First-principles data

[transition-state theory on r2SCAN+rVV10] H-covered Si(001)-2×1, reaction H* + H* → H2(g) (recombinative desorption) at the two atoms of one dimer (Si-H and Sn-H), 2.36 nm² cell (remark: this method missed its lab check on barriers; a higher saddle may lie on the way; the surface rearranged as it relaxed): log10 of the rate constant of crossing the barrier in s⁻¹ (400 °C) = -0.2, log10 of the rate constant of crossing the barrier in s⁻¹ (600 °C) = 3.0, log10 of the rate constant of crossing the barrier in s⁻¹ (800 °C) = 4.9, log10 of the rate constant of crossing the barrier in s⁻¹ (1000 °C) = 6.3
[transition-state theory on HSE06-D3(BJ)//r2SCAN+rVV10] otherwise clean Ge(001)-2×1, reaction H* + H* → H2(g) (recombinative desorption) at neighbouring atoms of two dimers in one row (Ge-H and Sn-H), 2.56 nm² cell (remark: r2SCAN+rVV10 missed its lab check on barriers): log10 of the rate constant of crossing the barrier in s⁻¹ (300 °C) = 2.1, log10 of the rate constant of crossing the barrier in s⁻¹ (400 °C) = 3.7, log10 of the rate constant of crossing the barrier in s⁻¹ (500 °C) = 5.0